At the HSE06 level, Nb on Hf's site next to Sr on Hf's site in monoclinic HfO2 (space group P21/c) (charge 0, spin 1/2, about C1 symmetry, nucleus: Hf with 7 O at 2.03 to 2.22 Å, 3.08 Å from the atom with the most spin) (remark: this charge is never the stable one) shows a site spin magnetisation (Voronoi-cell integration) of -0.004 electrons and an integrated d spin density inside the atomic PAW sphere of -0.003 electrons.